First-principles data

cubic GaAs, interstitial iron (Fe_i), net charge: +1, number of unpaired electrons: 3 / r2SCAN meta-GGA / distance between Fe and its 3 nearest Ga neighbours: 2.56 Å / Fe–Ga stretching force constant for the 3 nearest Ga neighbors: 2.7 eV/Å² / d(Fe–Ga) for the 4th nearest Ga atom: 2.60 Å / Fe–Ga stretching force constant for the 4th nearest Ga atom: 2.9 eV/Å² / distance between Fe and its 3 nearest As neighbours: 2.78 Å / Fe–As stretching force constant for the 3 nearest As neighbors: 0.7 eV/Å²